K6Si2O7 (P21/c), +3% (100) biaxial strain
functional: CHGNet 0.3.0+D3(BJ) (machine-learned potential)
energy relative to the unstrained cell: 6.271 meV/atom
mean in-plane stress, positive in tension: 1.933 GPa

CuAu-I ordered InGaAs2 (P-4m2), +3% uniaxial strain along [110]
functional: PET-MAD-S 1.6 (machine-learned potential)
energy relative to the unstrained cell: 4.359 meV/atom
uniaxial stress, positive in tension: 1.830 GPa

In2GaAlO6 (P-6m2), +1% (0001) biaxial strain
functional: MACE-MPA-0 (machine-learned potential)
energy relative to the unstrained cell: 2.047 meV/atom
mean in-plane stress, positive in tension: 2.769 GPa

W2Mo (P-3m1), -1.5% (0001) biaxial strain
functional: DFT (PBEsol)
remark: doubtful
energy relative to the unstrained cell: 12.51 meV/atom

Fe4CoNi (Pm), shear strain of +4.5% between the [100] and [010] directions
functional: MEAM (force field)
energy relative to the unstrained cell: 4.327 meV/atom
shear stress: 2.646 GPa

SnF2 (P41212), +1% biaxial strain in the (110) plane
functional: PBEsol0
remark: doubtful: it includes the strain energy of another functional's geometry
energy relative to the unstrained cell: 2.531 meV/atom

SnGe (P63mc), -0.8% uniaxial strain along [11-20]
functional: DFT-LDA
energy relative to the unstrained cell: 0.559 meV/atom
uniaxial stress, positive in tension: -0.818 GPa

NbP (P-6m2), -0.75% (10-10) biaxial strain
functional: PET-OMAD-S (machine-learned potential)
energy relative to the unstrained cell: 1.901 meV/atom
mean in-plane stress, positive in tension: -2.463 GPa

MgCdCu2O4 (Pm), +2.4% shear strain between [010] and [100]
functional: PET-OMat-S (machine-learned potential)
energy relative to the unstrained cell: 0.563 meV/atom
shear stress: 0.557 GPa

cubic perovskite BaZrO3, -1.6% (110) biaxial strain
functional: DFT (PBE)
energy relative to the unstrained cell: 7.931 meV/atom
mean in-plane stress, positive in tension: -5.143 GPa

Na2TiWO6 (R3), -1.5% strain along the [11-20] axis, no transverse cell relaxation
functional: DFT (PBE)
energy relative to the unstrained cell: 2.000 meV/atom
uniaxial stress, positive in tension: -3.311 GPa

In3Al2P5 (R3m), uniaxial strain ∥ [0001]: +2.4%
functional: GFN1-xTB (tight binding)
energy relative to the unstrained cell: 4.376 meV/atom
uniaxial stress, positive in tension: 2.382 GPa

In3GaP3Sb (Pm), uniaxial strain ∥ [010]: -0.5%
functional: DFT (PBEsol)
energy relative to the unstrained cell: 0.193 meV/atom
uniaxial stress, positive in tension: -0.425 GPa

LiCu3 (I4/mmm), -1% biaxial strain in the (110) plane
functional: PET-MAD-S 1.6 (machine-learned potential)
energy relative to the unstrained cell: 1.383 meV/atom
mean in-plane stress, positive in tension: -1.923 GPa

MgGeN2 (R3m), +1.5% (0001) biaxial strain
functional: DFT (PBEsol)
energy relative to the unstrained cell: 5.195 meV/atom
mean in-plane stress, positive in tension: 4.658 GPa

TiMoSe4 (P-6m2), uniaxial strain ∥ [0001]: +1%
functional: DFT-LDA
energy relative to the unstrained cell: 0.226 meV/atom
uniaxial stress, positive in tension: 0.428 GPa